Simulation summary

formula  space group  method  remark  result
CrFe$_{6}$Ge  P4/mmm, #123  r2SCAN meta-GGA  -  EFG V$_{zz}$ (Cr) 0.09 ×10²¹ V/m²; EFG asymmetry parameter η at the Cr site 0.00; absolute value of the nuclear quadrupole coupling constant of chromium 0.331 MHz; position of the highest-frequency peak in the chromium NQR spectrum 0.165 MHz; EFG V$_{zz}$ (Ge) 0.38 ×10²¹ V/m²; EFG asymmetry parameter η at the Ge site 0.00
SrPdAuSn$_{2}$  P4/nmm, #129  r2SCAN meta-GGA  -  Sr-4d N(E$_{F}$) per eV per Sr atom 0.47; Pd-4d N(E$_{F}$) per eV per Pd atom 0.23; Au-5d N(E$_{F}$) per eV per Au atom 0.12; Sn-5s N(E$_{F}$) per eV per Sn atom 0.064; Sn-5p N(E$_{F}$) per eV per Sn atom 0.55
ordered Rb$_{1.5}$K$_{0.5}$Po  P$\bar{4}$m2, #115  r2SCAN+rVV10  -  computed smallest same-k valence-to-conduction gap with SOC 1.30 eV
CuSn(NH$_{3}$)$_{2}$(OH)$_{6}$  P$\bar{1}$, #2  r2SCAN+rVV10  -  stiffness matrix element C$_{44}$ 10.2 GPa; stiffness matrix element C$_{55}$ 21.9 GPa; stiffness matrix element C$_{66}$ 16.5 GPa; stiffness matrix element C$_{14}$ -0.9 GPa; stiffness matrix element C$_{15}$ 12.0 GPa; stiffness matrix element C$_{16}$ 4.4 GPa
Hf$_{3}$PdPt$_{2}$Zn$_{2}$Al  Amm2, #38  r2SCAN meta-GGA  -  Hf-5d N(E$_{F}$) per eV per Hf atom 0.70; Pd-4d N(E$_{F}$) per eV per Pd atom 0.14; Pt-5d N(E$_{F}$) per eV per Pt atom 0.15; Zn-3d N(E$_{F}$) per eV per Zn atom 0.008; Al-3p N(E$_{F}$) per eV per Al atom 0.41
Ba2PtO4  I4/mmm  r2SCAN meta-GGA  -  real part of the dielectric function at 633 nm 4.7; ε$_{2}$ at 633 nm 4.8
PtSeBr2  P-1  r2SCAN+rVV10  -  E above hull 59 meV atom⁻¹; energy of cohesion 3.25 eV per atom; density 7.04 g/cc; formation enthalpy with spin-orbit coupling -0.286 eV per atom
Sc$_{6}$RuP$_{2}$  P$\bar{6}$2m, #189  r2SCAN meta-GGA  -  plasma frequency 1.88 eV; Fermi-surface rms average of v$_{F}$ 1.89 ×10⁵ m/s; ρ$_{0}$ × λ 29.4 ×10⁻¹⁶ Ω m²; plasma frequency along the direction where it is lowest 1.64 eV; ω$_{p}$,max 2.28 eV; resistivity–mean free path product along the best axis 21.6 ×10⁻¹⁶ Ω m²
Y$_{3}$Zr$_{3}$IrTe$_{2}$  P$\bar{6}$2m, #189  r2SCAN meta-GGA  -  Y 4d electron count per atom (filled states) 2.3; occupied Y 4d band centre relative to E$_{F}$ -1.94 eV; Zr 4d electron count per atom (filled states) 3.1; occupied Zr 4d band centre relative to E$_{F}$ -1.69 eV; Ir 5d electron count per atom (filled states) 7.8; occupied Ir 5d band centre relative to E$_{F}$ -3.28 eV
Co$_{2}$Pd  I4/mmm, #139  r2SCAN meta-GGA  metallic, and in good metals electrons carry most of the heat  carrier thermal conductivity LσT at room temperature calculated with PBEsol 240 W/m-K; Pugh ratio (K/G) 2.13; longitudinal elastic wave velocity (v$_{l}$) 5.52 km s⁻¹; transverse sound velocity 2.97 km s⁻¹; average sound speed v$_{avg}$ 3.31 km s⁻¹; Debye temperature (Θ$_{D}$) 427 K; minimum lattice thermal conductivity 1.2 W/m-K
Hf$_{2}$ON$_{2}$  P2$_{1}$/m, #11  r2SCAN meta-GGA  -  energy separation ΔE to the next valence band 0.21 eV
Rb$_{2}$Al$_{2}$O(AsO$_{4}$)$_{2}$  P$\bar{1}$, #2  r2SCAN meta-GGA  -  effective mass of electrons 0.50 m₀
YVSe$_{4}$  P$\bar{1}$, #2  r2SCAN+rVV10  -  Bader partial charge averaged over Y sites 1.94 e; Bader partial charge averaged over V sites 1.42 e; Bader partial charge averaged over Se sites -0.84 e
LaMnFeGe$_{2}$  I$\bar{4}$m2, #119  r2SCAN meta-GGA  -  volume per atom 18.9 Å³ per atom
TiCo$_{5}$Ga$_{4}$  P4/mmm, #123  r2SCAN meta-GGA  -  maximum spin moment within an atomic sphere 0.99 μ_B
ScCu$_{2}$In  P6$_{3}$/mmc, #194  r2SCAN meta-GGA  -  In 5p electron count per atom (filled states) 3.0; occupied In 5p band centre relative to E$_{F}$ -3.05 eV